DFT results

1. gaseous GaH2Br, name: bromodihydridogallium: r2SCAN-D4//ωB97X-D3(BJ) (remark: this method's mean absolute error is over its lab check's limit) first vertical ionization energy 10.19 eV
2. gaseous NEtMe, name: ethylmethylaminyl radical: PBE0-D3(BJ)//ωB97X-D3(BJ) (remark: not checked against measurements) first vertical ionization energy 9.25 eV, AIE (cation rearranges) 5.28 eV, VEA 0.27 eV, E(neutral) − E(anion) at the anion's equilibrium geometry 0.54 eV
3. gaseous Se(NH2)(NEtMe), name: amido(ethylmethylamido)selenium: ωB97M-V//ωB97X-D3(BJ) (remark: not checked against measurements) first vertical ionization energy 8.47 eV
4. gaseous Ru(C2Me2)(CO)3, name: (2-butyne)tricarbonylruthenium: PBE0-D3(BJ)//ωB97X-D3(BJ) (remark: not checked against measurements) first vertical ionization energy 8.55 eV, adiabatic ionization potential 7.37 eV, VEA 0.75 eV, adiabatic electron affinity 1.26 eV, E(neutral) − E(anion) at the anion's equilibrium geometry 1.68 eV
5. gaseous IrCp(CO), name: carbonyl(cyclopentadienyl)iridium: r2SCAN-D4//ωB97X-D3(BJ) (remark: not checked against measurements; a ground state's spin is unsure) first vertical ionization energy 7.27 eV, adiabatic ionization potential 7.08 eV, VEA 1.28 eV, adiabatic electron affinity 1.61 eV
6. gaseous InCl(OH2), name: aquachloroindium: CCSD(T)//ωB97X-D3(BJ) (remark: not checked against measurements) first vertical ionization energy 9.22 eV, adiabatic ionization potential 8.63 eV, VEA 0.10 eV, adiabatic EA (anion relaxes to weakly associated fragments) 0.50 eV, vertical photodetachment energy of the anion (loosely associated fragments) 0.92 eV
7. gaseous Ta(OMe)3, name: trimethoxotantalum: ωB97M-V//ωB97X-D3(BJ) (remark: not checked against measurements) first vertical ionization energy 5.90 eV, adiabatic ionization potential 5.80 eV
8. gaseous Mo(CO)3(PF3), name: tricarbonyl(trifluorophosphine)molybdenum: r2SCAN-D4//ωB97X-D3(BJ) (remark: not checked against measurements) first vertical ionization energy 8.59 eV, adiabatic ionization potential 8.24 eV, VEA 1.63 eV, adiabatic electron affinity 1.99 eV, E(neutral) − E(anion) at the anion's equilibrium geometry 2.14 eV